Calculated properties

Task: estimate the ωB97M-V/SMD//B3LYP-D4 result for the intermediate in the aqueous cleavage of the Si-N bond of Si(NHSiH3)2(NH2)-NH2 (a cluster model of silicon nitride) by H3PO4 (3 further explicit waters, etchant at 1 mol/L, associative path; at this point: adduct).
Answer: WBI(Si–N_leaving) 0.44, net atomic charge of the silicon centre from intrinsic atomic orbitals 1.73 e, IAO atomic charge on the departing N atom -0.76 e and WBI of the newly formed Si–O bond 0.65

Task: estimate the DD-RSH-CAM result for arsenic in an interstitial position in ordered GeSe$_{0.75}$S$_{0.25}$ (space group P-1) (alloy with ordered site occupancies) (remark: a lower state may be missing; a further charge may be stable; this method missed its lab check).
Answer: lowest charge state that is stable -1 e

Task: estimate the r²SCAN-D4//ωB97X-D3(BJ) result for the gas-phase dissociative ionization e⁻ + Co(CO)2(NO)(NCMe) → Co(CO)2(NO) + MeCN⁺ + 2 e⁻ (NCMe: acetonitrile) (remark: not checked against measurements).
Answer: 0 K thermochemical threshold energy 12.84 eV

Q: What does r²SCAN+rVV10 give for SiCl$_{4}$ adsorbed at the bare (1-102) face of α-Al$_{2}$O$_{3}$ (not dissociated, surface concentration 0.82E14 cm-2) (remark: a bond of the surface opens)?
A: The surface deformation energy is 1.53 eV, the ΔE$_{def}$ of the adsorbate is 2.99 eV, the adsorbate-surface interaction energy relative to the deformed fragments is -6.49 eV, the E$_{c}$^nl contribution to E$_{ads}$ is -0.49 eV, the ΔZPE_ads is 0.03 eV and the highest harmonic vibrational frequency of the adsorbate is 848 1/cm.

Task: estimate the rev-vdW-DF2 result for tmeda adsorbed on Al/Co-terminated CoAl(110) (tmeda: tetramethylethylenediamine) (remark: this method missed its lab check on binding energies).
Answer: adsorption free energy in the harmonic approximation at 200 °C and 10 Pa 0.12 eV, adsorption free energy in the harmonic approximation at 300 °C and 10 Pa 0.41 eV and adsorption free energy in the harmonic approximation at 400 °C and 10 Pa 0.71 eV

Q: What does r²SCAN + a Boltzmann size-effect model give for CaZn2Al2 (space group I4/mmm) ((101) top surface, current along [010], single crystal with fully diffuse surfaces) (remark: not checked against measurements; its bulk resistivity comes from a calculation that missed its lab check)?
A: The line resistivity at 295 K (5 nm CD, aspect ratio 1) is 29.0 μΩ-cm, the line resistivity at 295 K (10 nm CD, aspect ratio 1) is 18.4 μΩ-cm and the line resistivity at 295 K (20 nm CD, aspect ratio 1) is 12.9 μΩ-cm.

Task: estimate the PBE0-D3(BJ)//ωB97X-D3(BJ) result for the gas-phase electron-impact dissociative ionization e + ZrCl$_{2}$Br$_{2}$ → ZrCl$_{2}$Br⁺ + Br + 2e (remark: not checked against measurements).
Answer: 0 K thermochemical threshold energy 11.95 eV

Q: What does scalar-relativistic Hartree-Fock give for a single gas-phase pair of neutral Rb and Bi atoms (lowest-lying state found, central collision (b = 0), energy in the centre-of-mass frame) (remark: not checked against measurements)?
A: The r$_{min}$(E = 300 eV) is 0.996 Å, the r$_{min}$(E = 1000 eV) is 0.735 Å and the r$_{min}$(E = 3000 eV) is 0.531 Å.

Task: estimate the PBEsol at r²SCAN's lattice result for the selenium-nitrogen pair ($\mathrm{Se_{Si}}$–$\mathrm{N_{i}}$) in c-elemental silicon (charge +1, Cs symmetry, local vibrational mode: the highest of 3).
Answer: harmonic mode frequency ω (64-site supercell, Brillouin zone sampled at one point) 1013 1/cm

Task: estimate the PBEsol on r²SCAN geometries result for tungsten diffusion by exchange with a vacancy in titanium carbosilicide (space group P6$_{3}$/mmc) (occupying the Si lattice site, associated with a missing Si atom) (remark: not checked against measurements; activation energies built on it missed their lab check).
Answer: E$_{m}$ in the (001) plane 0.99 eV and E$_{saddle}$,max (solute hops) − E$_{min}$ (solute–vacancy pair) 0.99 eV

Q: What does rev-vdW-DF2 give for S in place of one Ni atom 1.7 Å below the Ni/Si-terminated NiSi(111) surface (axes b < a < c, S relaxes off the site) (remark: a host atom moved far off its site; metastable, as the impurity lies lower away from the site)?
A: The perpendicular height of sulfur measured from the outermost atoms of the clean surface is -0.09 Å, the deviation of the sulfur atom from the regular lattice position is 1.86 Å, the distance from the sulfur atom to its nearest nickel neighbor is 2.24 Å, the distance from the sulfur atom to its nearest silicon neighbor is 2.29 Å, the net Bader charge of S is -0.87 e and the largest host-lattice atomic displacement u$_{max}$ is 1.49 Å.

Task: estimate the DD-PBE0 result for a single O$_{2}$ molecule in an interstitial position in amorphous 1:2 Ga-Zn oxide (site: beside a void, form at q = 0: triplet O$_{2}$, metal bonds: none on the first O, Zn at 2.48 Å on the second O) (remark: a learned potential made the glass; not checked against measurements, and a related check on crystals missed; one site in one model; includes a lasting rearrangement of the glass).
Answer: effective correlation energy U_eff 0.03 eV

Q: What does r²SCAN+rVV10 give for thiophene adsorbed on bare monoclinic WO3(001) (not dissociated, surface concentration 0.92E14 cm-2)?
A: The shortest S_ads–W_surf bond distance is 3.02 Å and the maximum adsorption-induced S–C bond length change is 0.014 Å.

Task: estimate the scalar-relativistic MP2 result for a single gas-phase pair of neutral Cl and Ar atoms (lowest state found, E(AB) − E(A) − E(B)) (remark: not checked against measurements).
Answer: pair interaction energy at an interatomic distance of 1.1 Å 55.75 eV, pair interaction energy at an interatomic distance of 1.2 Å 36.90 eV, pair interaction energy at an interatomic distance of 1.3 Å 25.28 eV, pair interaction energy at an interatomic distance of 1.4 Å 18.13 eV, pair interaction energy at an interatomic distance of 1.5 Å 13.21 eV and pair interaction energy at an interatomic distance of 1.6 Å 9.387 eV

Task: estimate the RPBE//rev-vdW-DF2 result for Rh(C2H5)Cl2* dissociation into RhCl2* and C2H5* on Rh(111) (remark: this method puts whole depositions too far uphill).
Answer: reaction energy for separately adsorbed reactants and products -0.02 eV

Task: estimate the r²SCAN result for an O atom (bonded to 2 In and 1 Ga; 3.54 Å from the defect) at interstitial H (charge -1; as a hydroxyl; nearest metals In at 2.5 Å, Zn at 2.5 Å, In at 2.9 Å, Zn at 3.0 Å and In at 3.2 Å) in amorphous InGaZnO_x (In/Ga/Zn molar ratio 2/2/1) (remark: not checked against measurements; a learned potential made the glass; metals trap two of the electrons, and in HSE06 such forms are almost never as stable as charge +1; includes a lasting rearrangement of the glass; without the cell's charged background, about 0.2 eV higher per unit of positive charge; with the core hole its sign may differ).
Answer: O 1s binding energy shift without final-state effects, relative to the O average in the defect-free film -0.60 eV and initial-state O 1s core-level shift (CLS) from the same atom's binding energy in the pristine structure -0.45 eV

Task: estimate the harmonic transition-state theory on RPBE//rev-vdW-DF2 result for surface decomposition of SiH$_{4}$* to SiH$_{3}$* + H* on the Si termination of tetragonal-phase WSi$_{2}$(112).
Answer: log10 of the reverse rate constant in s⁻¹ at 300 °C, per site at unit coverages -2.9 and common logarithm of the reaction probability per molecule striking the surface from the gas at 300 °C -8.6

Task: estimate the r²SCAN result for Cl interstitial in 1:2:1 (In:Ga:Zn) amorphous In-Ga-Zn oxide (charge -1, as a chloride ion, with Cl bonded to Zn at 2.41 Å, Ga at 2.43 Å) (remark: a learned potential made the glass).
Answer: highest harmonic frequency from a partial Hessian of the defect atoms only 255 1/cm and QTAIM charge of that Cl atom -0.67 e

Task: estimate the r²SCAN+rVV10 result for the reaction Si-CH3 + H2O → Si-OH + CH4 of one molecule with one Si-CH3 bond in porous organosilicate glass (SiCOH) with two methyl groups to three Si (modelled as Si27C18O45H54) (at one 1.84 Å bond picked as typical, with the attacked Si bonded to 3 O and 1 C, and the leaving C to 3 H and 1 Si at angles of 111°, 111° and 112° to the bond, before the molecule comes) (remark: the glass is a bond-switching model).
Answer: net charge on the attacked Si by Bader partitioning 3.17 e and Bader charge q(C) of the leaving atom -0.77 e

Task: estimate the r²SCAN result for the carbon-tin pair ($\mathrm{C_{Si}}$–$\mathrm{Sn_{Si}}$) in low quartz (silicon(IV) oxide) (defect charge +1, C1 point symmetry).
Answer: mean separation of the defect's carbon atom from 3 neighbouring oxygen atoms 1.280 Å and total magnetic moment (spin contribution) 1 μ_B

Q: What does LC-ωPBE-D3(BJ)/SMD//B3LYP-D4 give for Ge-O bond cleavage in Ge(OH)$_{3}$-OH by HCl in aqueous solution (1 M pre-complexed etchant, +3 explicit H2O, associative route, alternative to the lowest route found) (remark: this method missed its lab check)?
A: The Gibbs free energy barrier at 25 °C (largest rise from the reactants or any preceding minimum) is 30.7 kJ mol⁻¹.

Task: estimate the PBE0-D3(BJ)//ωB97X-D3(BJ) result for the gas-phase dissociative electron attachment e⁻ + tBuCHO → (CH3)2CCHO⁻ + CH3 (parent molecule: 2,2-dimethylpropanal) (remark: not checked against measurements).
Answer: 0 K thermochemical threshold energy 1.66 eV

Q: What does r²SCAN give for palladium in an interstitial position in beta-trisilicon tetranitride (remark: the spin is unsure; a lower state may be missing)?
A: The number of unpaired electrons in the +2 charge state is 2, the number of unpaired electrons in the +1 charge state is 1, the number of unpaired electrons in the 0 charge state is 0.0, the number of unpaired electrons in the -2 charge state is 0.0, the μ_Pd in the PAW sphere at defect charge state q = +2 is 1.09 μ_B and the μ_Pd in the PAW sphere at defect charge state q = +1 is 0.71 μ_B.

Task: estimate the HSE06 ΔSCF on r²SCAN+rVV10 geometries result for a Cl atom (in Cl2Hf; bonded to Hf) of the adsorbed product of the step O-H* + O-HfCl3* → (O)2HfCl2* + HCl (earlier: HfCl4 binds at O-H and loses Cl as HCl) on (-111)-oriented monoclinic HfO$_{2}$ after surface hydroxylation (2.3 × 10¹⁴ terminal and 2.3 × 10¹⁴ bridging OH groups/cm²) (surface coverage 0.76 nm⁻²) (remark: not checked against measurements; the product may have lower forms).
Answer: Cl 2p3/2 binding energy minus that of Cl bonded to Hf in gaseous HfCl$_{4}$ -1.85 eV